Computed values

HISS predicts that Cu replacing one Si atom near the interface of the SiO2/Si(001) stack after H addition (3.6 Å from interface 1 on the Si side) (remark: one site in one model; not checked against measurements) has a detachment energy of hydrogen as a free atom, with the charge state staying at 0 of 2.98 eV, a detachment energy of hydrogen as a free atom, with the charge state staying at -1 of 2.70 eV, a detachment energy of hydrogen as a free atom, with the charge state staying at -2 of 2.66 eV, a BE relative to gas-phase atomic H (EF − EV = 0 in Si, positive = favorable binding) of 2.96 eV, a binding energy relative to an isolated H atom with the Fermi level at Si midgap (positive = bound) of 2.78 eV and a binding energy relative to an isolated H atom with the Fermi level at the Si conduction band minimum (positive = bound) of 2.66 eV.
r2SCAN predicts that Ti replacing one Si atom near the interface of the Si4O5N2/Si(001) stack after H addition (3.1 Å from interface 1 on the Si side) (remark: one site in one model; the passivant doesn't stay bonded at the defect; includes a wider rearrangement of the stack; not checked against measurements) has a BE relative to gas-phase atomic H (EF − EV = 0 in Si, positive = favorable binding) of 2.13 eV.
HISS predicts that C on O's site with added H near the interface of amorphous SiO2 on amorphous InGaZnO4 (1.7 Å into the amorphous InGaZnO4 from interface 1) (remark: one site in one model; includes a wider rearrangement of the stack; an unsure charge correction; not checked against measurements) has a detachment energy of hydrogen as a free atom, with the charge state staying at +5 of 4.49 eV.
r2SCAN gives W_Ga-H complex near the a-HfO2/a-InGaZnO4 interface (within non-crystalline InGaZnO4, 1.4 Å from interface no. 1) (remark: one site in one model; not checked against measurements) a detachment energy of hydrogen as a free atom, with the charge state staying at +1 of 3.00 eV.